Computed values

[LAK] Ir₃Lu₂Si₅ in #72, r2SCAN structure, axes c < a < b: ρ₀λ product along a (constant mean free path approximation) = 34.2 ×10⁻¹⁶ Ω m², b-axis ρ₀λ figure of merit in the constant-mean-free-path approximation = 30.8 ×10⁻¹⁶ Ω m², c-axis ρ₀λ figure of merit in the constant-mean-free-path approximation = 24.0 ×10⁻¹⁶ Ω m², ρλ product (constant mean free path, from the direction-averaged conductivity) = 29.0 ×10⁻¹⁶ Ω m²
[r²SCAN+rVV10//rev-vdW-DF2] decomposition of surface-bound PH₃ to surface-bound PH₂ and hydrogen adatom on Rh(111) (remark: not checked against measurements; the slab's lower magnetic state isn't used): energy of reaction with all species adsorbed separately = -0.96 eV
[HSE06 ΔSCF on r²SCAN geometries] amorphous InGaZnO₄ quenched at 270 K/ps, Ga atom (neighbours O at 1.87, 1.92, 1.93, 1.94 and 2.01 Å; nearest metal Ga at 2.79 Å), defect-free, quenched sample 8 (remark: not checked against measurements; a learned potential made the glass): Ga 2p binding energy relative to the average for gallium in the defect-free film = -0.30 eV
[PBE0-D3(BJ)] gas-phase reaction Ga(nPr)Cl2 → GaCl2 + nPr (remark: not checked against measurements): bond dissociation enthalpy, ΔH_298 = 291.0 kJ/mol, reaction entropy change at 298 K, 1 bar = 183 J/(mol K)